Calculated properties

| crystal | space group | system | method | remark | result |
|---|---|---|---|---|---|
| tetragonal Ru₅Ni₂Al₇ | No. 123 | point defect Co_Ru (next to 8 Al, 2 Ni and 4 Ru), 20% Co-doped | DFT (PBEsol) | - | cell length a 2.953 Å; c 20.15 Å; average distance from the dopant site to its 14 nearest neighbors 2.651 Å; ΔV_atom/V_atom -2.054 % |
| MgCu2SiSe4 | Pmn21 | Be substituting for Cu, 1 in 8 | DFT (r2SCAN) | - | theoretical largest Eg near the Fermi energy 1.247 eV; theoretical occupied-unoccupied gap 0.000 eV |
| tetragonal CaBiO₂I | No. 107 | - | hybrid DFT (HSE06) | - | theoretical direct band gap 3.144 eV |
| tetragonal ordered In₀.₁₂₅Ga₀.₅Al₀.₃₇₅P | No. 111 | point defect Sb_P (next to 1 Al, 2 Ga and 1 In), sublattice concentration 1/16 | DD-r2SCANH | - | theoretical largest Eg near the Fermi energy 2.031 eV; theoretical occupied-unoccupied gap 2.031 eV |
| trigonal Ga₂AlP₂As | No. 156 | - | MS2 | - | theoretical largest Eg near the Fermi energy 1.575 eV; theoretical occupied-unoccupied gap 1.575 eV |
| orthorhombic Pb₄Ti₂ZrSnO₁₂ | No. 42 | - | SevenNet-0 (machine-learned potential) | - | max. Γ phonon freq. (computed cell) 789.4 cm-1 |
| YMnNi4 | F-43m | Sr substituting for Y, 1 in 4 | DFT (PBEsol) | - | electronic density of states near the Fermi level (within about 0.4 eV) 0.855 states/eV per atom; DOS spin polarization near EF -34.89 %; total spin magnetic moment of the cell 22.45 μ_B; largest local spin magnetic moment μ_spin 3.961 μ_B |
| tetragonal Fe₃Al₅ (110) surface | No. 123 | 10.4 Å thick film | r2SCAN+rVV10 | doubtful | theoretical electronic band gap 0.0 eV |
| tetragonal ordered PbS₀.₂₅Se₀.₅Te₀.₂₅ (110) surface | No. 123 | 6.2 Å thick film | DFT (PBEsol) | - | γ_surf 0.1 J/m^2 |
| orthorhombic ordered Cs₀.₅Rb₀.₅CO | No. 63 | - | hybrid DFT (HSE06) | - | mean interatomic distance between rubidium and its 9 nearest neighbouring atoms 3.127 Å |
| ZnInNO | Pca21 | (100) surface, 5.9 Å film | HISS | - | EA 3.7 eV |
| rhombohedral lanthanum cobalt manganite (112̄0) surface | - | 5.5 Å thick film | hybrid DFT (HSE06) | - | EA 4.7 eV |